Computed values

Calculations on N on S's site in CuAlSeS in I212121 (in the growth that favours it most) with r2SCAN with HSE06 band edges (remark: further charges may be stable) yield a formation energy with Fermi level in mid gap of 1.43 eV.
With r2SCAN with HSE06 band edges, we obtain for the Ag interstitial (Ag$_{i}$) in zinc-blende gallium arsenide in F$\bar{4}$3m (in the growth that favours it most) a formation energy with Fermi level in mid gap of 2.18 eV.